Simulation summary

Formula & Symmetry & System & Method & Remark & Result & measured \\
\hline
SrO & P63/mmc & on the lattice of BaO & LDA & - & computed Eg^dir 2.158 eV & unstrained SrO (phase not stated): smallest direct gap 5.79 eV (2 K, at X) \\
AuSn & Pm-3m & - & LAK & doubtful: it includes the strain energy of another functional's geometry & formation energy from the elements 0.22 eV/atom & AuSn (hexagonal, P63/mmc): formation enthalpy -30.5 kJ/mol (298 K) \\
Mg3PBr3 & Pm-3m & - & r²SCAN & - & effective mass of electrons 0.31 m₀ & - \\
KTe & Pbam & -2.4% biaxial strain in the (001) plane, other dimensions held & r²SCAN & doubtful & total (electronic + ionic) dielectric constant 12.9 & - \\